Calculated properties

## hexagonal SnBaNa2O4 (#187), on the lattice of Na2PbSnO4
DFT-PBEsol results
electronic density of states near the Fermi level (within about 0.2 eV): 0.116 states/eV per atom

## monoclinic palladium dibromide (PdBr2) (#15), +2.4% shear strain between [001] and [010]
PBE+D3(BJ) results
remark: doubtful
average electronic part of the relative permittivity: 7.063
orientationally averaged refractive index in the long-wavelength limit: 2.658